According to r2SCAN-D4//ωB97X-D3(BJ), the pre-reaction complex of the gas-phase silylation MoF5 + SiHCl3 → Mo(SiCl3)F4 + HF (doublet) (remark: not checked against measurements) has a 298 K enthalpy referenced to the isolated reactants of -25.3 kJ/mol.
According to ωB97M-V//ωB97X-D3(BJ), the reactant complex of the gas-phase abstraction Ti(N(CH3)2)3Cp + CH3 → Ti(CH3NCH2)(N(CH3)2)2Cp + CH4 (doublet) (remark: not checked against measurements) has a 298 K enthalpy referenced to the isolated reactants of -8.9 kJ/mol.
At the PW6B95-D3(BJ)//ωB97X-D3(BJ) level, the product complex for the gas-phase protonolysis reaction NiCl2 + HI → NiClI + HCl (triplet) (remark: not checked against measurements) shows a 298 K enthalpy referenced to the isolated reactants of -53.3 kJ/mol.
According to ωB97M-V//ωB97X-D3(BJ), the reactant complex of the gas-phase abstraction Ir(EtCp)(CO)2 + O → Ir(cyclo[C(CH2CH2)CHCHCHCH])(CO)2 + OH (triplet) (remark: not checked against measurements) has a 298 K enthalpy referenced to the isolated reactants of -54.5 kJ/mol.